Simulation summary

We ran optB88-vdW on rhombohedral Ti2CN (R-3m, no. 166) (remark: doubtful: it includes the strain energy of another functional's geometry) and found that its formation energy is -1.52 eV/atom.
When orthorhombic ZrCoSi4 (Amm2, no. 38) is calculated with PET-OMat-S (machine-learned potential), the formation energy is -0.33 eV/atom.
When monoclinic Cs2MnP2O7 (Cc, no. 9) is calculated with PBE+U, the formation energy is -2.64 eV/atom.
We ran r²SCAN on orthorhombic Pb2ZnSe2Te (Immm, no. 71) and found that its formation energy is -0.48 eV/atom.
When monoclinic GeTi3O8 (C2, no. 5) is calculated with vdW-DF-cx (remark: doubtful: it includes the strain energy of another functional's geometry), the formation energy is -2.65 eV/atom.
When tetragonal Ca2ZrSnO6 (P4/mmm, no. 123) is calculated with revPBE, the formation energy is -2.48 eV/atom.
When rhombohedral Au2I3 (R-3c, no. 167) is calculated with PET-MAD-S 1.6 (machine-learned potential), the formation energy is -0.05 eV/atom.
When monoclinic La3Al3N2O6 (Cm, no. 8) is calculated with MACE-MPA-0 (machine-learned potential), the formation energy is -2.70 eV/atom.
When CdHgZnSe3 (Cm) is calculated with PBE, the formation energy is -0.50 eV/atom.
We ran revTPSS on rhombohedral ordered Cs0.5K0.5H (R-3m, no. 166) (remark: doubtful: it includes the strain energy of another functional's geometry) and found that its formation energy is -0.23 eV/atom.
We ran SevenNet-l3i5 (machine-learned potential) on matlockite PbFCl (P4/nmm) and found that its formation energy is -1.84 eV/atom. In experiments on it, the formation enthalpy is -534.7 kJ/mol (298 K).
We ran PBE+D3(BJ) on monoclinic ScB7N8 (Cm, no. 8) and found that its formation energy is -1.12 eV/atom.